crystal  system  theory  remark  ΔrE for separately adsorbed species [eV]
CH3CH2OH* → CH2CH2OH* + H* on Rh(111) precovered with 9.9 F/nm²  slab cell with a surface area of 1.01 nm²  RPBE//rev-vdW-DF2  not checked against measurements  1.14